First-principles data

We ran r2SCAN on YTa₇O₁₉ (yttrium heptatantalate) (P6̄c2, no. 188) (+1.5% biaxial strain in the (0001) plane) and found that its energy relative to the unstrained cell is 7.559 meV/atom and its mean in-plane stress, positive in tension is 6.262 GPa.
We ran PET-MAD-S 1.6+D3(BJ) (machine-learned potential) on LaAg₂O₄ (I4₁/a, no. 88) (+1.5% biaxial strain in the (001) plane, other dimensions held) and found that its energy relative to the unstrained cell is 4.498 meV/atom and its mean in-plane stress, positive in tension is 3.447 GPa.
When Zr₅Sb₄ (P6₃/mcm, no. 193) (-3% biaxial strain in the (11-20) plane) is calculated with PBEsol (remark: doubtful), the energy relative to the unstrained cell is 26.62 meV/atom.
When CdPb₄S₅ (I4/mmm, no. 139) (+1% uniaxial strain along [100]) is calculated with PET-OMAD-S (machine-learned potential), the energy relative to the unstrained cell is 0.373 meV/atom and the uniaxial stress, positive in tension is 0.486 GPa.
When KNbO₃ (potassium niobium oxide) (Pm3̄m, no. 221) (+0.5% uniaxial strain along [001]) is calculated with r2SCAN+D3(BJ)-ATM, the energy relative to the unstrained cell is 0.397 meV/atom and the uniaxial stress, positive in tension is 1.984 GPa.
When Ta4Pt5Pd (P4/mmm) (+1.5% uniaxial strain along [100]) is calculated with r2SCAN (remark: doubtful), the energy relative to the unstrained cell is 3.375 meV/atom.
When B20 CoSi (P213) (+1% uniaxial strain along [111]) is calculated with OFR2, the energy relative to the unstrained cell is 0.910 meV/atom and the uniaxial stress, positive in tension is 3.187 GPa.
We ran r2SCAN+rVV10 on PtSCl₂ (P1̄, no. 2) (-2.4% biaxial strain in the (100) plane) and found that its energy relative to the unstrained cell is 2.675 meV/atom and its mean in-plane stress, positive in tension is -0.716 GPa.
We ran PET-OMAD-S+D3(BJ) (machine-learned potential) on Be₂F₃I (Cm, no. 8) (+1.5% uniaxial strain along [010]) and found that its energy relative to the unstrained cell is 1.279 meV/atom and its uniaxial stress, positive in tension is 1.506 GPa.
We ran N12 on Sb₄Te₃ (R3̄m, no. 166) (-1.5% uniaxial strain along [11-20]) and found that its energy relative to the unstrained cell is 1.102 meV/atom and its uniaxial stress, positive in tension is -0.718 GPa.
When L12 TaCo3 (Pm-3m) (+0.75% shear strain between [001] and [110]) is calculated with PET-OMat-S (machine-learned potential), the energy relative to the unstrained cell is 0.356 meV/atom and the shear stress is 1.253 GPa.
When 36H-silicon carbide (-0.75% biaxial strain in the (0001) plane) is calculated with PBEsol, the energy relative to the unstrained cell is 2.201 meV/atom and the mean in-plane stress, positive in tension is -4.614 GPa.
When Al₂InAs₃ (Cmc2₁, no. 36) (+0.75% uniaxial strain along [001]) is calculated with PBEsol, the energy relative to the unstrained cell is 0.482 meV/atom and the uniaxial stress, positive in tension is 0.900 GPa.
When Mg₃Pd₄Ga₂ (P3̄m1, no. 164) (+1.2% biaxial strain in the (0001) plane) is calculated with HSE06 (remark: doubtful), the energy relative to the unstrained cell is 3.264 meV/atom.
We ran r2SCAN on Mg₂AlBiO₆ (R3, no. 146) (+1.6% biaxial strain in the (0001) plane, other dimensions held) and found that its energy relative to the unstrained cell is 6.574 meV/atom and its mean in-plane stress, positive in tension is 6.483 GPa.
When Sn₃Ge₂Si (P3m1, no. 156) (-1.5% biaxial strain in the (0001) plane) is calculated with MACE-MPA-0 (machine-learned potential), the energy relative to the unstrained cell is 3.166 meV/atom and the mean in-plane stress, positive in tension is -1.190 GPa.